DFT results

Within transition-state theory on r2SCAN+rVV10 (no better than guessing on published processes), the initial uptake of methylsilane with no inhibitor on bare Si(100) in the p(2×2) buckled-dimer reconstruction relative to OH-terminated amorphous Al2O3 (7.2 groups/nm²) (at 10 Pa precursor) (remark: this method missed its lab check on sticking probabilities; first steps on ideal surfaces, not a film's selectivity; one patch of a glass that a learned potential made; the slab has a lower form; this approach missed its lab check on selectivity; uptake on Al2O3 may be too high; uptake on bare Si may be too low) is found to have a Δlog₁₀(uptake rate) at 400 °C (bare Si minus Al2O3) of 4.9 and a Δlog₁₀(uptake rate) at 500 °C (bare Si minus Al2O3) of 4.4.